| Formula | System | Functional | Remark | Result |
|---|---|---|---|---|
| amorphous InGaZnO_x (In/Ga/Zn molar ratio 3/1/1) | In atom (bonded to 6 O at 2.10 to 2.34 Å), defect-free, melt-quenched sample 4 | HSE06 on r2SCAN geometries | such values missed their lab check, which had only other elements; a learned potential made the glass | ¹¹⁵In quadrupolar coupling constant C_Q -207 MHz |
| amorphous In-Zn mixed oxide with a molar In-to-Zn ratio of 5:1 | In atom (bonded to 5 O; 3.59 Å from the defect) at an O vacancy (charge 0; the missing O was bonded to 1 In and 2 Zn; nearest metals In at 1.7 Å, Zn at 1.7 Å, Zn at 2.6 Å, In at 3.5 Å and In at 3.6 Å) | r²SCAN | such values missed their lab check, which had only other elements; a learned potential made the glass | ¹¹⁵In quadrupolar coupling constant C_Q -107 MHz; η$_{Q}$ 0.58 |
| amorphous InGaZnO$_{4}$ quenched at 270 K/ps | In atom (bonded to 5 O; 3.73 Å from the defect) at an O vacancy holding two H (charge +2; as one H on metal and a hydroxyl; the missing O was bonded to 2 In and 1 Ga; nearest metals Ga at 1.8 Å, In at 2.4 Å, Zn at 2.9 Å, In at 3.0 Å and In at 3.7 Å) | LAK on r2SCAN geometries | such values missed their lab check, which had only other elements; a learned potential made the glass | ¹¹⁵In quadrupolar coupling constant C_Q 248 MHz |
| amorphous In-Ga-Zn oxide (In:Ga:Zn = 10:1:1) | In atom (bonded to 5 O; 3.95 Å from the defect) at an O vacancy holding one H (charge +1; as H on metal; the missing O was bonded to 2 In, 1 Ga and 1 Zn; nearest metals In at 2.1 Å, Zn at 2.2 Å, In at 2.2 Å, Ga at 2.4 Å and In at 3.6 Å) | r²SCAN | such values missed their lab check, which had only other elements; a learned potential made the glass | ¹¹⁵In quadrupolar coupling constant C_Q 195 MHz; η$_{Q}$ 0.41 |
| amorphous InGaZnO_x (In/Ga/Zn molar ratio 1/2/1) | In atom (bonded to 5 O; 3.66 Å from the defect) at an O vacancy holding one H (charge +1; as H on metal; the missing O was bonded to 1 In, 2 Ga and 1 Zn; nearest metals Ga at 1.8 Å, In at 2.0 Å, Ga at 2.5 Å, Zn at 2.6 Å and Ga at 3.7 Å) | r²SCAN | such values missed their lab check, which had only other elements; a learned potential made the glass | ¹¹⁵In quadrupolar coupling constant C_Q -308 MHz; η$_{Q}$ 0.28 |
| amorphous In-Ga mixed oxide with a molar In-to-Ga ratio of 1:1 | In atom (with a share of the trapped electrons; neighbours O at 2.15, 2.24, 2.24, 2.30 and 2.44 Å; nearest metal Ga at 2.68 Å; 2.86 Å from the defect) at interstitial H (charge -1; as a hydroxyl; nearest metals Ga at 2.4 Å, Ga at 2.5 Å, Ga at 2.5 Å, Ga at 2.8 Å and In at 2.9 Å) | r²SCAN | such values missed their lab check, which had only other elements; a learned potential made the glass; it may ionize in a larger cell; metals trap two of the electrons, and in HSE06 such forms are almost never as stable as charge +1; includes a lasting rearrangement of the glass | ¹¹⁵In quadrupolar coupling constant C_Q -298 MHz; η$_{Q}$ 0.75 |
| amorphous In-Zn mixed oxide with a molar In-to-Zn ratio of 1:1 | In atom (bonded to 5 O; 3.00 Å from the defect) at an O vacancy (charge 0; the missing O was bonded to 1 In and 3 Zn; nearest metals Zn at 1.5 Å, Zn at 1.7 Å, Zn at 1.7 Å, Zn at 2.7 Å and In at 3.0 Å) | LAK on r2SCAN geometries | such values missed their lab check, which had only other elements; a learned potential made the glass; it may ionize in a larger cell; includes a lasting rearrangement of the glass | ¹¹⁵In quadrupolar coupling constant C_Q 161 MHz |
| amorphous InGaZnO_x (In/Ga/Zn molar ratio 4/1/1) | In atom (bonded to 6 O; 3.89 Å from the defect) at an O vacancy (charge +2; the missing O was bonded to 2 In and 1 Ga; nearest metals In at 2.1 Å, In at 2.2 Å, Ga at 2.2 Å, In at 3.2 Å and In at 3.9 Å) | LAK on r2SCAN geometries | such values missed their lab check, which had only other elements; a learned potential made the glass | ¹¹⁵In quadrupolar coupling constant C_Q -176 MHz |
| amorphous InGaZnO_x (In/Ga/Zn molar ratio 1/1/2) | In atom (bonded to 6 O at 2.03 to 2.44 Å), defect-free, melt-quenched sample 5 | HSE06 on r2SCAN geometries | such values missed their lab check, which had only other elements; a learned potential made the glass | ¹¹⁵In quadrupolar coupling constant C_Q 337 MHz |
| amorphous In-Ga oxide (In:Ga = 2:1) | In atom (bonded to 6 O; 3.38 Å from the defect) at an O vacancy (charge +2; the missing O was bonded to 2 In and 1 Ga; nearest metals Ga at 1.8 Å, In at 2.5 Å, In at 2.6 Å, In at 2.9 Å and In at 3.4 Å) | r²SCAN | such values missed their lab check, which had only other elements; a learned potential made the glass; includes a lasting rearrangement of the glass | ¹¹⁵In quadrupolar coupling constant C_Q 172 MHz; η$_{Q}$ 0.54 |
| amorphous In-Ga mixed oxide with a molar In-to-Ga ratio of 3:1 | In atom (bonded to 5 O; to 6 O without the defect; 3.92 Å from the defect) at interstitial H (charge -1; as a hydroxyl; nearest metals In at 2.6 Å, In at 2.6 Å, In at 2.7 Å, Ga at 2.8 Å and Ga at 2.9 Å) | r²SCAN | such values missed their lab check, which had only other elements; a learned potential made the glass; it may ionize in a larger cell; metals trap two of the electrons, and in HSE06 such forms are almost never as stable as charge +1; the sign means little, as η is near 1 | ¹¹⁵In quadrupolar coupling constant C_Q -255 MHz; η$_{Q}$ 0.95 |
| amorphous InGaZnO_x (In/Ga/Zn molar ratio 2/1/1) | In atom (bonded to 5 O at 2.07 to 2.29 Å), defect-free, melt-quenched sample 5 | r2SCAN with semicore states | such values missed their lab check, which had only other elements; a learned potential made the glass | ¹¹⁵In quadrupolar coupling constant C_Q -236 MHz |
| amorphous In-Zn mixed oxide with a molar In-to-Zn ratio of 1:3 | In atom (bonded to 6 O; 3.08 Å from the defect) at interstitial H (charge -1; as H on metal; nearest metals In at 2.0 Å, In at 2.1 Å, Zn at 2.4 Å, Zn at 2.6 Å and Zn at 2.7 Å) | LAK on r2SCAN geometries | such values missed their lab check, which had only other elements; a learned potential made the glass; usually not the lowest form at this charge | ¹¹⁵In quadrupolar coupling constant C_Q -68 MHz |
| amorphous InGaZnO_x (In/Ga/Zn molar ratio 1/3/2) | In atom (bonded to 6 O; 3.87 Å from the defect) at an O vacancy holding two H (charge +2; as one H on metal and a hydroxyl; the missing O was bonded to 1 Ga and 3 Zn; nearest metals Ga at 1.7 Å, Zn at 2.1 Å, Zn at 2.2 Å, Zn at 2.7 Å and Ga at 3.0 Å) | r²SCAN | such values missed their lab check, which had only other elements; a learned potential made the glass; includes a lasting rearrangement of the glass | ¹¹⁵In quadrupolar coupling constant C_Q 267 MHz; η$_{Q}$ 0.65 |
| amorphous In-Ga-Zn oxide (In:Ga:Zn = 2:2:1) | In atom (bonded to 6 O at 2.13 to 2.35 Å), defect-free, quenched sample 3 | r2SCAN with semicore states | such values missed their lab check, which had only other elements; a learned potential made the glass | ¹¹⁵In quadrupolar coupling constant C_Q 155 MHz |
| amorphous InGaZnO_x (In/Ga/Zn molar ratio 5/1/6) | In atom (bonded to 5 O; 3.77 Å from the defect) at an O vacancy (charge +2; the missing O was bonded to 3 In; nearest metals In at 2.3 Å, In at 2.5 Å, In at 3.0 Å, In at 3.2 Å and In at 3.3 Å) | LAK on r2SCAN geometries | such values missed their lab check, which had only other elements; a learned potential made the glass; includes a lasting rearrangement of the glass | ¹¹⁵In quadrupolar coupling constant C_Q 254 MHz |
| amorphous In-Ga-Zn oxide (In:Ga:Zn = 4:2:3) | In atom (bonded to 6 O at 2.10 to 2.31 Å), defect-free, quenched sample 1 | HSE06 on r2SCAN geometries | such values missed their lab check, which had only other elements; a learned potential made the glass | ¹¹⁵In quadrupolar coupling constant C_Q 147 MHz |
| amorphous In-Ga oxide (In:Ga = 1:5) | In atom (bonded to 5 O; to 6 O without the defect; 2.23 Å from the defect) at an O vacancy holding one H (charge +1; as H on metal; the missing O was bonded to 1 In and 2 Ga; nearest metals Ga at 1.8 Å, In at 2.2 Å, Ga at 2.3 Å, Ga at 3.4 Å and Ga at 3.7 Å) | r²SCAN | such values missed their lab check, which had only other elements; a learned potential made the glass | ¹¹⁵In quadrupolar coupling constant C_Q 350 MHz; η$_{Q}$ 0.59 |
| amorphous InGaZnO_x (In/Ga/Zn molar ratio 1/4/1) | In atom (bonded to 5 O at 2.05 to 2.46 Å), defect-free, melt-quenched sample 1 | r²SCAN | such values missed their lab check, which had only other elements; a learned potential made the glass | ¹¹⁵In quadrupolar coupling constant C_Q 197 MHz; η$_{Q}$ 0.56 |
| amorphous InGaZnO_x (In/Ga/Zn molar ratio 3/1/2) | In atom (bonded to 5 O at 2.04 to 2.23 Å), defect-free, melt-quenched sample 7 | LAK on r2SCAN geometries | such values missed their lab check, which had only other elements; a learned potential made the glass | ¹¹⁵In quadrupolar coupling constant C_Q 244 MHz |
| amorphous InGaZnO_x (In/Ga/Zn molar ratio 5/1/3) | In atom (bonded to 5 O; 3.90 Å from the defect) at an O vacancy holding one H (charge +1; as H on metal; the missing O was bonded to 2 In and 1 Zn; nearest metals In at 2.1 Å, In at 2.1 Å, Zn at 2.2 Å, In at 3.2 Å and Zn at 3.2 Å) | HSE06 on r2SCAN geometries | such values missed their lab check, which had only other elements; a learned potential made the glass | ¹¹⁵In quadrupolar coupling constant C_Q 184 MHz |